DFT results

HSE run on Ca3Ni2Ga3 (C2/m), (010) surface, 8.2 Å film (remark: doubtful: it includes the strain energy of another functional's geometry) finished: γ_surf = 1.1 J/m^2
r²SCAN run on Sc4GeTe4 (C2/m), (110) surface, 3.8 Å film finished: γ_surf = 0.7 J/m^2
GGA-PBEsol run on ZnSe (P42/mnm), (100) surface, 10.3 Å film finished: γ_surf = 0.3 J/m^2 [expt.: ZnSe (F-43m): surface energy 0.6 J/m² ((110) face, fracture energy, fracture experiments)]
PET-OMAD-S (machine-learned potential) run on HfAuAg (P4/nmm), (100) surface, 8.6 Å film finished: γ_surf = 1.8 J/m^2
r²SCAN+D3(BJ) run on In3Ga2As5 (C2), (100) surface, 4.7 Å film finished: γ_surf = 1.1 J/m^2
MACE-MPA-0 (machine-learned potential) run on ZrPd2Al5 (I4/mmm), (100) surface, 6.1 Å film finished: γ_surf = 1.5 J/m^2
r²SCAN run on (10-10) Mo3Ta4W2 surface (P-3m1), 7.8 Å film finished: γ_surf = 3.4 J/m^2
vdW-DF3-opt1 run on LaNiCu2 (R3m), (11-20) surface, 4.1 Å film (remark: doubtful: it includes the strain energy of another functional's geometry) finished: γ_surf = 1.5 J/m^2
GGA-PBEsol run on RuIr (P-6m2), (11-20) surface, 4.1 Å film finished: γ_surf = 3.5 J/m^2
r²SCAN run on (1 0 0) Bi4TeY5 surface (I4/m), 9.8 Å film finished: γ_surf = 0.7 J/m^2
WC run on (1 1 1) L12 Pt3Sn surface, 6.9 Å film (remark: doubtful: it includes the strain energy of another functional's geometry) finished: γ_surf = 1.5 J/m^2
HSE run on (10-10) Ga3RhSc2 surface (P6_3/mmc), 9.1 Å film (remark: doubtful: it includes the strain energy of another functional's geometry) finished: γ_surf = 1.4 J/m^2
r²SCAN+D3(BJ)-ATM run on vanadium(III) oxyfluoride (VOF) (P4_12_12), (0 0 1) face, 6.1 Å film finished: γ_surf = 1.6 J/m^2
PET-OMat-S (machine-learned potential) run on (1 1 0) InPtY2 surface (P4/mmm), 10.0 Å film finished: γ_surf = 0.9 J/m^2
PET-OMat-S (machine-learned potential) run on Cd4Se3Te (R3m), (11-20) surface, 10.9 Å film finished: γ_surf = 0.2 J/m^2
GGA-PBEsol run on Pd6ZnSi (I4/mmm), (100) surface, 8.1 Å film finished: γ_surf = 1.6 J/m^2
r²SCAN run on scotlandite (lead sulphite), (0 1 0) face, 10.6 Å film finished: γ_surf = 0.4 J/m^2
MACE-MPA-0 (machine-learned potential) run on Sc3PtZn3Si2 (P-62m), (10-10) surface, 5.6 Å film finished: γ_surf = 1.5 J/m^2
GGA-PBEsol run on (11-20) CoCuS2 surface (R-3m), 11.6 Å film finished: γ_surf = 0.8 J/m^2
HSE run on (10-11) AgAu2Zn4 surface (R-3m), 7.4 Å film (remark: doubtful: it includes the strain energy of another functional's geometry) finished: γ_surf = 1.0 J/m^2
vdW-DF run on (1 0 1) Au5GeZn4 surface (P4/mmm), 6.3 Å film (remark: doubtful: it includes the strain energy of another functional's geometry) finished: γ_surf = 0.9 J/m^2
TM run on (1 0 1) AuPtTi surface (P4/nmm), 9.3 Å film (remark: doubtful: it includes the strain energy of another functional's geometry) finished: γ_surf = 2.6 J/m^2
r²SCAN+SOC run on (11-20) As2AuLaZn surface (P3m1), 8.6 Å film (remark: doubtful: it includes the strain energy of another functional's geometry) finished: γ_surf = 0.7 J/m^2
r²SCAN run on (1 1 0) CrO4Sc surface (I4_1/amd), 9.5 Å film finished: γ_surf = 0.8 J/m^2
GGA-PBEsol run on LuPtSn (P-62m), (10-10) surface, 6.4 Å film finished: γ_surf = 1.5 J/m^2
r²SCAN+SOC run on Hf2IrSi2 (P4/mbm), (100) surface, 9.3 Å film (remark: doubtful: it includes the strain energy of another functional's geometry) finished: γ_surf = 2.2 J/m^2
r²SCAN+SOC run on Ti4AuZn (P4/mmm), (110) surface, 8.5 Å film (remark: doubtful: it includes the strain energy of another functional's geometry) finished: γ_surf = 2.1 J/m^2
r²SCAN run on (1 1 0) CoGa4Sc5 surface (P4/mmm), 6.8 Å film finished: γ_surf = 1.4 J/m^2
r²SCAN+SOC run on (0 0 1) PtV11 surface (Immm), 6.2 Å film (remark: doubtful: it includes the strain energy of another functional's geometry) finished: γ_surf = 3.2 J/m^2
LDA run on (0 1 0) AgSe3Sn2 surface (Immm), 5.7 Å film (remark: doubtful: it includes the strain energy of another functional's geometry) finished: γ_surf = 0.4 J/m^2
SevenNet-0 (machine-learned potential) run on diiron carbide (Fe2C) (Pbcm), (0 1 0) face, 7.3 Å film finished: γ_surf = 2.9 J/m^2
GGA-PBEsol run on (1 0 0) AuSb surface (Pnma), 12.3 Å film finished: γ_surf = 0.7 J/m^2